Computed values

formula & symmetry & method & result & measured \\
\hline
SmMoO$_4$F & No. 14 & r2SCAN shifted to the HSE06 gap & refractive index at long wavelengths 1.94; electronic permittivity 3.75; refractive index at 589 nm 1.98; birefringence at long wavelengths 0.059; birefringence at 589 nm 0.065; Abbe number 32 & - \\
FrLiCdSe2 & I-4m2 & r2SCAN+rVV10 shifted to the HSE06 gap & refractive index at long wavelengths 2.23; electronic permittivity 4.99; refractive index at 589 nm 2.38; birefringence at long wavelengths 0.036; birefringence at 589 nm 0.041; onset of direct absorption at 1 per μm 2.53 eV & - \\
Ac$_2$PH$_2$I & No. 164 & r2SCAN shifted to the HSE06 gap & refractive index at long wavelengths 2.61; electronic permittivity 6.82; refractive index at 589 nm 2.89; birefringence at long wavelengths 0.011; birefringence at 589 nm 0.006; onset of direct absorption at 1 per μm 2.49 eV & - \\
Na$_6$OSe$_2$ & No. 164 & r2SCAN shifted to the HSE06 gap & refractive index at long wavelengths 1.96; electronic permittivity 3.86; refractive index at 589 nm 2.09; birefringence at long wavelengths 0.027; birefringence at 589 nm 0.012; onset of direct absorption at 1 per μm 2.57 eV & - \\
MgNi$_3$(P$_2$O$_7$)$_2$ & No. 14 & r2SCAN+U shifted to the HSE06 gap & refractive index at long wavelengths 1.72; electronic permittivity 2.94; refractive index at 589 nm 1.73; birefringence at long wavelengths 0.010; birefringence at 589 nm 0.012; Abbe number 64 & - \\
RaPdTeO$_6$ & No. 149 & r2SCAN shifted to the HSE06 gap & refractive index at long wavelengths 2.09; electronic permittivity 4.35; refractive index at 589 nm 2.18; birefringence at long wavelengths 0.167; birefringence at 589 nm 0.209; Abbe number 14 & - \\
TbBiCl$_6$ & No. 5 & r2SCAN+rVV10 shifted to the HSE06 gap & refractive index at long wavelengths 1.91; electronic permittivity 3.64; refractive index at 589 nm 1.96; birefringence at long wavelengths 0.062; birefringence at 589 nm 0.070; Abbe number 23 & - \\
C$_6$H$_{10}$CuN$_8$O$_6$ & No. 2 & r2SCAN+rVV10 shifted to the HSE06 gap & refractive index at long wavelengths 1.67; electronic permittivity 2.80; refractive index at 589 nm 1.69; birefringence at long wavelengths 0.308; birefringence at 589 nm 0.323; Abbe number 48 & - \\
hungchaoite (MgB$_4$O$_5$(OH)$_4$·7H$_2$O) & - & r2SCAN+rVV10 shifted to the HSE06 gap & refractive index at long wavelengths 1.48; electronic permittivity 2.18; refractive index at 589 nm 1.49; birefringence at long wavelengths 0.036; birefringence at 589 nm 0.036; Abbe number 91 & refractive index 1.485 (hungchaoite, at 589 nm, single value for anisotropic crystal) \\
CsCaAs & P4/nmm & r2SCAN+rVV10 shifted to the HSE06 gap & refractive index at long wavelengths 2.38; electronic permittivity 5.65; refractive index at 589 nm 2.66; birefringence at long wavelengths 0.018; birefringence at 589 nm 0.031; onset of direct absorption at 1 per μm 2.55 eV & - \\
C$_{15}$H$_{10}$O$_3$ & No. 9 & r2SCAN+rVV10 shifted to the HSE06 gap & refractive index at long wavelengths 1.93; electronic permittivity 3.73; refractive index at 589 nm 2.06; birefringence at long wavelengths 0.478; birefringence at 589 nm 0.586; Abbe number 7.5 & - \\
orthorhombic CaGeO$_3$ perovskite & - & r2SCAN shifted to the HSE06 gap & refractive index at long wavelengths 1.95; electronic permittivity 3.78; refractive index at 589 nm 1.98; birefringence at long wavelengths 0.010; birefringence at 589 nm 0.011; Abbe number 38 & - \\
ZrBr$_2$ & No. 2 & r2SCAN+rVV10 shifted to the HSE06 gap & refractive index at long wavelengths 2.81; electronic permittivity 7.88; refractive index at 589 nm 3.03; birefringence at long wavelengths 0.372; birefringence at 589 nm 1.002; onset of direct absorption at 1 per μm 1.11 eV & - \\
BaHg$_2$ZnF$_8$ & No. 10 & r2SCAN shifted to the HSE06 gap & refractive index at long wavelengths 1.63; electronic permittivity 2.66; refractive index at 589 nm 1.65; birefringence at long wavelengths 0.053; birefringence at 589 nm 0.058; Abbe number 41 & - \\
SrNi$_2$S$_3$ & No. 92 & r2SCAN shifted to the HSE06 gap & refractive index at long wavelengths 2.65; electronic permittivity 7.04; refractive index at 589 nm 2.95; birefringence at long wavelengths 0.330; birefringence at 589 nm 0.504; onset of direct absorption at 1 per μm 2.50 eV & - \\
Sr$_4$LaMn$_5$O$_{13}$ & No. 6 & r2SCAN+U shifted to the HSE06 gap & refractive index at long wavelengths 2.21; electronic permittivity 4.87; refractive index at 589 nm 2.34; birefringence at long wavelengths 0.057; birefringence at 589 nm 0.145; onset of direct absorption at 1 per μm 2.79 eV & - \\